Cu2AuTaTe4 (space group P-42m), temperature: 600, bands: hse06, carriers: electrons, doping: 19; strained cells' stresses (r²SCAN); AMSET input longitudinal modulus: 61 GPa